Computed values

Task: estimate the r2SCAN meta-GGA result for UEu6O12 (space group R-3).
Answer: magnetisation 1.49 T

Task: estimate the r²SCAN+rVV10 result for TmErRb2Se4 (space group P2/m).
Answer: hole mass (along a) 0.49 m_e, hole mass (along b) 0.49 m_e and hole mass (normal to the ab plane) 3.6 m_e

Q: What does r2SCAN meta-GGA give for CeAg2CsF8 (space group I422)?
A: The states at the Fermi level per eV per atom of its element (Ag 4d) is 2.72, the states at the Fermi level per eV per atom of its element (Ce 5d) is 0.089, the states at the Fermi level per eV per atom of its element (Ce 4f) is 0.84 and the states at the Fermi level per eV per atom of its element (F 2p) is 0.30.

Q: What does HSE06 hybrid DFT give for CaLiRbBr4 (space group P2_1/m)?
A: The computed least direct gap is 5.37 eV and the computed band gap with spin-orbit coupling is 5.29 eV.

Q: What does r2SCAN meta-GGA give for Ti3PtN (space group Imma)?
A: The interband ε2 (3 eV) is 16 and the interband ε2 (5 eV) is 10.

Q: What does r²SCAN+U give for CrTl2F6 (space group P-3m1)?
A: The distance to the next valence band of its spin is 0.06 eV.

Task: estimate the HSE06 hybrid DFT result for AlCr (space group Fd-3m) (remark: HSE06's gap comes out well under the semilocal one, so its electrons may have settled in another state).
Answer: computed band gap 0.18 eV

Q: What does r²SCAN+rVV10 give for ulexite (NaCaB5O6(OH)6·5H2O)?
A: The mean Bader charge (Na) is 0.89 e, the mean Bader charge (Ca) is 1.66 e, the mean Bader charge (H) is 0.63 e, the mean Bader charge (B) is 2.43 e and the mean Bader charge (O) is -1.46 e.